Simulation summary

[MACE-MPA-0 (machine-learned potential)] Ca2ZnO3 [C2/m]: cell volume per atom = 12.7 Å^3/atom
[DFT-r2SCAN] Cs2PdBr4 [I4/mmm, No. 139]: enthalpy of formation = -1.50 eV atom⁻¹
[r²SCAN+D3(BJ)-ATM] 2H-ScCuO2 [P63/mmc], -3% uniaxial strain along [1-100], other dimensions held: calculated E_gap = 2.44 eV; vs experimental value: unstrained ScCuO2 (phase not stated): band gap 3.5 eV
[DFT-r2SCAN] KAuC2 [P4/mmm, No. 123]: cell parameter a = 4.252 Å, c lattice constant = 5.193 Å, ρ_calc = 4.600 g cm⁻³, average nearest-neighbor distance = 1.881 Å, K–neighbour distance averaged over the 8 closest atoms = 3.070 Å